Within DD-r2SCAN, interstitial Ir in beta-Si3N4 in P63/m (net spin 0 μB at charge +3 and 1 μB at charge +2) (remark: such values missed their lab check) is found to have a relaxation energy (charge +3, from the geometry of charge +2) of 1.19 eV, a Huang Rhys factor (charge +3, from the geometry of charge +2) of 19, an effective phonon energy (charge +3, along the +3/+2 configuration coordinate) of 55 meV, a relaxation energy (charge +2, from the geometry of charge +3) of 1.19 eV, a Huang Rhys factor (charge +2, from the geometry of charge +3) of 22 and an effective phonon energy (charge +2, along the +3/+2 configuration coordinate) of 48 meV.
Sc incorporated on the Hf sublattice ($\mathrm{Sc_{Hf}}$) in baddeleyite-type hafnium dioxide (M$_{tot}$ = 1 μ_B at q = 0, M$_{tot}$ = 0 μ_B at q = -1) was studied in HISS (remark: the same atoms are lower as another defect; from an extrapolated curve; such values missed their lab check), where its relaxation energy (charge 0, from the geometry of charge -1) equals 1.36 eV and its Huang Rhys factor (charge 0, from the geometry of charge -1) equals 39.
Pt incorporated on the Si sublattice ($\mathrm{Pt_{Si}}$) in alpha-quartz silicon dioxide (M$_{tot}$ = 1 μ_B at q = +1, M$_{tot}$ = 2 μ_B at q = 0) was studied in DD-r2SCAN (remark: the spin is unsure; such values missed their lab check), where its relaxation energy (charge +1, from the geometry of charge 0) equals 1.15 eV, its Huang Rhys factor (charge +1, from the geometry of charge 0) equals 41, its effective phonon energy (charge +1, along the +1/0 configuration coordinate) equals 21 meV, its relaxation energy (charge 0, from the geometry of charge +1) equals 1.48 eV, its Huang Rhys factor (charge 0, from the geometry of charge +1) equals 43 and its effective phonon energy (charge 0, along the +1/0 configuration coordinate) equals 28 meV.
F on C's site in 4H-SiC in P63mc (on the quasi-cubic site of C, net spin 0 μB at charge +1 and 1 μB at charge 0) was studied in HISS (remark: from an extrapolated curve; such values missed their lab check), where its relaxation energy (charge 0, from the geometry of charge +1) equals 0.56 eV and its Huang Rhys factor (charge 0, from the geometry of charge +1) equals 13.
Se on Si's site next to a vacancy of Si in diamond cubic Si in Fd-3m (net spin 2 μB at charge 0 and 1 μB at charge -1) was studied in r2SCAN (remark: the spin is unsure; one charge would lose its carrier to a band; from an extrapolated curve; such values missed their lab check), where its relaxation energy (charge -1, from the geometry of charge 0) equals 0.13 eV and its Huang Rhys factor (charge -1, from the geometry of charge 0) equals 7.7.